Computed values

formula, symmetry, method, remark, result
L12 VPd3, -, r²SCAN+SOC, -, density of states within about 0.2 eV of the Fermi energy 1.204 states/eV per atom; largest atomic spin magnetic moment 1.641 μB; highest atom-resolved orbital moment m_L in absolute value 0.024 μB
Ba4AgAs, "P2/m, monoclinic", SOGGA, doubtful: it includes the strain energy of another functional's geometry, enthalpy of formation -0.39 eV atom⁻¹